Computed values

WMo2Ge6 (space group Immm), (010) slab, 16.4 Å thick film
functional: PET-OMat-S (machine-learned potential)
surface energy per unit area: 1.3 J/m²

VNi5 (space group C2/m)
functional: SevenNet-l3i5 (machine-learned potential)
G_VRH: 74.05 GPa
Hill-averaged Young's modulus: 199.9 GPa
Poisson's ratio (Hill): 0.349
longitudinal acoustic velocity (polycrystalline average): 6.057 km s⁻¹
aggregate shear-wave velocity V_S: 2.914 km s⁻¹
elastic-constant Debye temperature T_D: 439.5 K

Hf2NbS3Te3 (space group P3m1)
functional: HSE06+D3(BJ)
density of electronic states g(E) within roughly 0.4 eV on either side of the Fermi level: 0.342 states/eV per atom

potassium hexafluorophosphate (space group R-3), (11-20) slab, 14.6 Å thick film
functional: vdW-DF-cx
EA: 1.3 eV

CaMnRuSi2 (space group I-4m2), (100) slab, 6.0 Å thick film
functional: DFT-HSE06
remark: doubtful: it includes the strain energy of another functional's geometry
surface energy per unit area: 1.6 J/m²

RbVN2 (space group Fd-3m)
functional: PET-MAD-S 1.6 (machine-learned potential)
G_VRH: 40.88 GPa
Hill-averaged Young's modulus: 109.5 GPa
C11: 143.8 GPa
C12: 99.19 GPa
C44: 61.30 GPa
Poisson's ratio (Hill): 0.340

L12 TiPt3, sodium on the platinum site (NaPt), substituted fraction x = 1/24
functional: GAM
density of electronic states g(E) within roughly 0.4 eV on either side of the Fermi level: 0.986 states/eV per atom

Hf3Zr4N7 (space group C2/m), neutral hafnium vacancy (VHf) (site 2 of 2), supercell of 42 atoms
functional: DFT-r2SCAN
mean outward displacement of first-shell atoms from the defect site: 0.122 Å
maximum change in position of a host atom: 0.123 Å

Sr3CaHf4Sb8 (space group R-3m)
functional: DFT (LDA)
remark: doubtful: it includes the strain energy of another functional's geometry
heat of formation: -0.8 eV/atom

In3AlP4 (space group I-42m), Zn substituting for In (site 1 of 2), 1 in 12
functional: DFT-PBEsol
energy of substitution: 0.7 eV

AuAsTe4 (space group C2/m)
functional: DFT-r2SCAN
volume per atom: 27 A^3/atom

Nb2MoVS8 (space group P-6m2)
functional: rVV10
density of electronic states g(E) within roughly 0.4 eV on either side of the Fermi level: 0.487 states/eV per atom
spin polarisation near the Fermi level: -7.18 %
maximum atom-resolved spin moment: 0.879 μB

Y2C3N6 (space group C2/m), gallium on the carbon site (GaC) (site 1 of 2), substituted fraction x = 1/9
functional: DFT-PBEsol
calculated largest spacing between adjacent energy levels near the Fermi level: 2.522 eV
calculated E_LUMO − E_HOMO: 0.123 eV

BaAu4In6 (space group P-6m2), neutral gold vacancy (VAu) (8-fold site), 33-atom supercell, elemental reference states
functional: optB88-vdW
remark: doubtful: it includes the strain energy of another functional's geometry
defect formation energy: 0.8 eV

Zr2Co2Al (space group Immm), (010) slab, 13.0 Å thick film
functional: DFT-HSE06
calculated band-gap energy: 0.0 eV

InSbSSe2 (space group P3m1), freestanding sheet, 1L nanosheet
functional: HSEsol
remark: doubtful
EA: 4.4 eV